Computed values

| formula | symmetry | functional | remark | result |
|---|---|---|---|---|
| CsPuCO₅ | P6₃/mmc | r²SCAN | - | elastic constant C44 18.36 GPa; largest spin moment on one atom 2.438 μB; Poisson's ratio (Hill average) 0.228; longitudinal speed of sound in a polycrystal 3.333 km/s; transverse speed of sound in a polycrystal 1.979 km/s; elastic Debye temperature 253.8 K |
| HfZr₄C₄O | I4/mmm | SevenNet-l3i5 (machine-learned potential) | - | elastic constant C44 109.0 GPa; Poisson's ratio (Hill average) 0.286; longitudinal speed of sound in a polycrystal 7.257 km/s; transverse speed of sound in a polycrystal 3.971 km/s; elastic Debye temperature 562.5 K |
| Pt₂NiAuAl₆ | P3m1 | MACE-MPA-0 (machine-learned potential) | - | elastic constant C44 70.05 GPa; Poisson's ratio (Hill average) 0.298; longitudinal speed of sound in a polycrystal 5.253 km/s; transverse speed of sound in a polycrystal 2.817 km/s; elastic Debye temperature 372.6 K |
| Mg₂Cd₃S₄Te | R3m | PET-OMat-S (machine-learned potential) | - | elastic constant C44 12.85 GPa; Poisson's ratio (Hill average) 0.348; longitudinal speed of sound in a polycrystal 4.191 km/s; transverse speed of sound in a polycrystal 2.021 km/s; elastic Debye temperature 225.5 K |
| TiPt₇ | I4/mmm | EAM (force field) | - | elastic constant C44 69.56 GPa; Poisson's ratio (Hill average) 0.398; longitudinal speed of sound in a polycrystal 4.091 km/s; transverse speed of sound in a polycrystal 1.684 km/s; elastic Debye temperature 228.7 K |
| ScAgCuAl | F4̄3m | r²SCAN | - | elastic constant C44 57.68 GPa; Poisson's ratio (Hill average) 0.343; longitudinal speed of sound in a polycrystal 5.106 km/s; transverse speed of sound in a polycrystal 2.498 km/s; elastic Debye temperature 330.0 K |
| PbMn₂SeTe₂ | P3m1 | SevenNet-0 (machine-learned potential) | not the ground state | elastic constant C44 3.13 GPa; Poisson's ratio (Hill average) 0.410; longitudinal speed of sound in a polycrystal 2.925 km/s; transverse speed of sound in a polycrystal 1.140 km/s; elastic Debye temperature 119.3 K |
| Co₅PtNi₂ | I4/mmm | EAM (force field) | - | elastic constant C44 99.79 GPa; Poisson's ratio (Hill average) 0.346; longitudinal speed of sound in a polycrystal 4.913 km/s; transverse speed of sound in a polycrystal 2.383 km/s; elastic Debye temperature 354.2 K |
| NaGaAsH | P6₃mc | SevenNet-l3i5 (machine-learned potential) | - | elastic constant C44 10.87 GPa; Poisson's ratio (Hill average) 0.292; longitudinal speed of sound in a polycrystal 3.835 km/s; transverse speed of sound in a polycrystal 2.077 km/s; elastic Debye temperature 257.6 K |
| LaPt₅As | P4/mmm | PET-OMat-S (machine-learned potential) | - | elastic constant C44 27.78 GPa; Poisson's ratio (Hill average) 0.391; longitudinal speed of sound in a polycrystal 3.583 km/s; transverse speed of sound in a polycrystal 1.513 km/s; elastic Debye temperature 193.4 K |
| Al₂Fe₃Ge | R3̄m | PET-OMat-S (machine-learned potential) | not the ground state | elastic constant C44 57.65 GPa; Poisson's ratio (Hill average) 0.276; longitudinal speed of sound in a polycrystal 6.051 km/s; transverse speed of sound in a polycrystal 3.367 km/s; elastic Debye temperature 473.6 K |
| VNi2 | I4/mmm | GGA-PBEsol | - | elastic constant C44 105.6 GPa |